DFT results

When CHCC(O)CHC adsorbed on the Ir (211) facet is calculated with rev-vdW-DF2, the net Bader charge on the adsorbate is -0.77 e, the work function change on adsorption (one adsorbate per 1.09 nm²) is 0.10 eV and the highest harmonic wavenumber of the adsorbate is 3072 cm-1.

We ran LDA on orthorhombic SrHfO₃ in Pnma, orthorhombic and found that its static permittivity (at 0 K) is 28.

We ran PBEsol ΔSCF on r2SCAN+rVV10 geometries on an S atom (in C2H5S; bonded to C, and to 2 In of the surface) of the adsorbed product of the step OH* + EtSH → SEt* + H2O on OH-terminated bixbyite In₂O₃(111) with a bridging OH density of 3.4 nm⁻² (coverage 0.56 per nm²) (remark: not checked against measurements; the product may have lower forms) and found that its core-level S 2p3/2 binding-energy shift (relative to S bonded to H and C in gaseous EtSH) is -2.96 eV.

When Ru(cyclo[CH2CHCHCHCHCH])(PhEt) adsorbed on Ru(0001) (PhEt: ethylbenzene) is calculated with r2SCAN+rVV10//rev-vdW-DF2 (remark: the same calculation in rev-vdW-DF2 missed its lab check), the formation energy (against Ru(s), CH4(g) and H2(g)) is 12.51 eV.

When gaseous Zn(NMe2) (name: (dimethylamido)zinc) is calculated with ωB97M-V//ωB97X-D3(BJ), the N 2p share of the orbital emptied by vertical ionization is 74 %, the H 1s share of the orbital emptied by vertical ionization is 18 % and the root-mean-square radius of the orbital emptied by vertical ionization is 1.5 Å.

When an In atom (bonded to 6 O at 2.14 to 2.35 Å) in amorphous indium gallium oxide with an atomic In:Ga ratio of 2:1 (defect-free, quenched sample 2) is calculated with r2SCAN with semicore states (remark: such values missed their lab check, which had only other elements; a learned potential made the glass), the quadrupole coupling C_Q of ¹¹⁵In is 258 MHz.

When the reaction Ru(tmm)(CO)3 → Ru(tmm)(CO)2* + CO (Ru(tmm)(CO)3 = tricarbonyl(trimethylenemethane)ruthenium) at a full inhibitor layer of acetic acid (bound by AcOH + OH* → C2H3O2* + H2O; 4.1 per nm²) on amorphous MoO3 with 4.1 OH per nm² (a model of molybdenum's native oxide) (1.46 nm² cell) is calculated with rev-vdW-DF2//r2SCAN+rVV10 (remark: not checked against measurements; a structure isn't fully relaxed; from a constrained structure, not a true saddle; one patch of a glass that a learned potential made; the reference layer relaxed to a lower form), the activation barrier (from the adsorbed state) is 1.71 eV.

When a recoiling O atom in SiO2 (α-quartz structure, bonded to 2 Si, 180-atom cell at 0 K, kicked along [1 -0.75 -0.25 0.2], 66° from pointing at a bonded neighbour, on a line that passes 1.4 Å from the O atom 3.0 Å ahead, one trajectory after a recoil of 17.2 eV) is calculated with RPBE on r2SCAN geometries (remark: not checked against measurements; may be off, as a trajectory didn't conserve energy well), the potential energy over the perfect crystal's (at the trajectory's highest frame) is 12.82 eV.

We ran DD-PBE0 + transition-state theory with r2SCAN prefactors on an O vacancy in amorphous In-Zn oxide (In:Zn = 1:5) (150-atom sample no. 6) (remark: a learned potential made the glass; not checked against measurements) and found that its log10 of the defect's diffusivity in cm²/s (at 100 °C, Fermi level at the conduction band minimum, with trapping at charge 0) is -17.3, its log10 of the defect's diffusivity in cm²/s (at 200 °C, Fermi level at the conduction band minimum, with trapping at charge 0) is -13.9, its log10 of the defect's diffusivity in cm²/s (at 300 °C, Fermi level at the conduction band minimum, with trapping at charge 0) is -11.8 and its log10 of the defect's diffusivity in cm²/s (at 400 °C, Fermi level at the conduction band minimum, with trapping at charge 0) is -10.3.

We ran ωB97M-V//r2SCAN+rVV10 on HfCl4 adsorbed on a full inhibitor layer of methanesulfonic acid (bound by MeSO3H + NH2* → CH3SO3* + NH3; 3.4 per nm²) on a-Si₃N₄ with 4.3 NH₂/nm² and 4.3 NH/nm² (1.16 nm² cell) (remark: not checked against measurements; one patch of a glass that a learned potential made; the slab has a lower form) and found that its molecular adsorption energy (negative if bound) is -1.60 eV.

When the reaction SiI3N(C(CH3)(NCH3))(CH3)* → SiI2N(C(CH3)(NCH3))(CH3)* + I* on Si-terminated MnP-type RhSi(011) (axes b < a < c) is calculated with rev-vdW-DF2 (remark: this method missed its lab check; a lower, chelated state may have been missed), the activation barrier from the adsorbed reactant is 0.00 eV.

We ran RPBE//rev-vdW-DF2 on the reaction Me-amd* → CH3NC(CH3)NCH2* + H* on Ni/Si-terminated NiSi(111) (Me-amd: N,N'-dimethylacetamidinate) (remark: not checked against measurements) and found that its reaction energy (each species adsorbed separately) is -0.03 eV.